Simulation summary

formula & symmetry & case & experiment & theory & remark & result \\
\hline
(0001)-oriented Ca₂IrZn₆ surface & P-3m1 & 11.9 Å thick film & - & DFT (r2SCAN) & - & mean distance to the closest neighbouring atom 2.668 Å; film thickness (nucleus to nucleus) 10.01 Å; minimum distance between any two atoms 2.528 Å \\
Y2Sn3Sb & I41/amd & neutral Y-on-Sn antisite (12-fold site), 24-atom cell & - & DFT (r2SCAN) & - & electronic density of states near the Fermi level (within about 0.4 eV) 0.433 states/eV per atom \\
Ba2MgAsSb & - & (100) film, about 10 Å thick (on the ordered crystal's own axes), with Ca for the outermost Ba & - & hybrid DFT (HSE06) & - & theoretical band gap Eg 1.39 eV \\
Mg3CuS2Te2 & C2 & - & - & DFT (r2SCAN) & - & electronic density of states near the Fermi level (within about 0.4 eV) 0.431 states/eV per atom \\
magnesium metasilicate post-perovskite & Cmcm & substitutional rhenium on the magnesium site, doped with 16.7% rhenium & - & hybrid DFT (HSE06) & doubtful: the result may have an error that comes from the set-up or the analysis & average bond length at the dopant site (8 nearest neighbors) 2.297 Å \\
(010)-oriented BiLaO₂Se surface & P2₁/m & 6.1 Å thick film & - & HSEsol+SOC & - & theoretical band gap Eg 2.61 eV \\
β-molybdenum digermanide & I4/mmm & substitutional tantalum on the germanium site, 1-in-18 replacement & - & DFT-PBEsol & - & ΔE_sub 1.38 eV \\
(111)-oriented BCa₂Rh₆ surface & Fm-3m & 9.3 Å thick film & - & hybrid DFT (HSE06) & - & theoretical band gap Eg 0.00 eV \\
V11Mo & Immm & neutral V vacancy (site 1 of 5), 24-atom cell, Mo-rich & - & DFT-PBEsol & - & E_f 2.87 eV \\
(110)-oriented AlBa₂ surface & C2/m & 8.8 Å thick film & - & DFT (r2SCAN) & doubtful: a label or description may not fit the structure that was computed & γ_surf 0.31 J/m2 \\
(010)-oriented S₂SbTe₃Y₆ surface & C2/m & 18.5 Å thick film & - & DFT-PBEsol & - & electronic density of states near the Fermi level (within about 0.2 eV) 0.521 states/eV per atom \\
La2AsSe & P4/mmm & (110) surface, 15.2 Å film & - & PET-MAD-S 1.6 (machine-learned potential) & - & γ_surf 0.63 J/m2 \\
AgIrLa₂ & R-3m & - & - & DFT (r2SCAN) & - & Fermi velocity averaged over the Fermi surface 4.001 10⁵ m/s \\
(11-20)-oriented CoIr₂Pt surface & R3m & 6.7 Å thick film & - & DFT (r2SCAN) & - & electronic density of states near the Fermi level (within about 0.2 eV) 1.018 states/eV per atom; spin polarisation in the vicinity of the Fermi level -14.33 %; highest spin moment of any atom 2.217 μ_B \\
(010)-oriented CGe₂Si₅ surface & Cm & 9.2 Å thick film & - & SOGGA & - & E_vac − E_VBM 4.65 eV \\
La6SnP2Se3 & P-1 & neutral P vacancy, 36-atom cell & - & DFT (r2SCAN) & - & average outward breathing displacement of the defect's nearest neighbours 0.110 Å; maximum atomic displacement in the host lattice 0.135 Å \\
(11-20)-oriented Co₃Ni surface & R-3m & 3.7 Å thick film & - & PBEsol+DMFT & - & largest persistent d-electron local moment in the paramagnet 1.425 μ_B; largest instantaneous d-electron local moment 1.819 μ_B; quasiparticle mass renormalization 3.594 \\
ScIn2AlO6 & R3 & neutral Al-on-In antisite (site 2 of 2), 40-atom cell, from the pure elements & - & DFT (LDA) & doubtful: it includes the strain energy of another functional's geometry & E_f -2.99 eV \\
Cs2AgAuCl2Br4 & I4/mmm & (100) surface, 15.1 Å film & - & hybrid DFT (HSE06) & - & E_vac − E_VBM 6.84 eV \\
CuNbO3 & P-1 & Ag substituting for Cu, 1 in 6 & undoped CuNbO3 (C2/m): band gap 2.0 eV (approximate value) & GW (G0W0 from r2SCAN) & - & theoretical width of the largest electronic gap close to EF 1.935 eV; theoretical energy separation between the highest filled and lowest empty states 1.935 eV \\
Pd2CuAl3 & P-3m1 & neutral O interstitial, 36-atom cell & - & DFT (r2SCAN) & - & electronic density of states near the Fermi level (within about 0.4 eV) 0.228 states/eV per atom \\
AgCuLa₂ & Pmn2₁ & substitutional platinum on the silver site, 1-in-8 replacement & - & DFT (r2SCAN) & - & lattice parameter a 4.780 Å; unit-cell parameter b 7.672 Å; unit cell dimension c 5.809 Å; average bond length at the dopant site (9 nearest neighbors) 3.042 Å; relative change in volume per atom -0.725 % \\
GaMg₄Zn & - & (110) slab, ~12 Å thick, outermost Ga replaced by Al & - & DFT (r2SCAN) & - & E_vac − EF 3.90 eV \\
Ba₂Sb₄Sn₂Sr & C2/m & - & - & DFT-PBEsol & without LO-TO splitting & highest-frequency Γ mode without LO–TO splitting 133 cm^-1 \\